DFT results

At the PBEsol on HSE06 geometries level, a pair made of a B-for-Al substitution and a Zr-for-Al substitution (B(Al)–Zr(Al)) in AlN (charge -1, spin 1, about Cs symmetry, nucleus: Al with 4 N at 1.87 to 1.90 Å, 5.39 Å from the atom with the most spin, mean of 2 alike) (remark: sensitive to the k-mesh; the isotropic part lacks core polarization) shows an a_iso(²⁷Al) of 11.0 MHz and an axial part b of the aluminum-27 hyperfine interaction (A∥ = A_iso + 2b) of 0.61 MHz.
According to PBEsol on HSE06 geometries, a pair made of a Zn-for-Al substitution and a Zr-for-Al substitution (Zn(Al)–Zr(Al)) in alpha-Al₂O₃ (space group R3̄c) (charge -1, spin 1/2, about C1 symmetry, nucleus: Al with 6 O at 1.85 to 2.01 Å, 3.52 Å from the atom with the most spin) (remark: the isotropic part lacks core polarization) has an a_iso(²⁷Al) of 25.3 MHz and an axial part b of the aluminum-27 hyperfine interaction (A∥ = A_iso + 2b) of 1.42 MHz.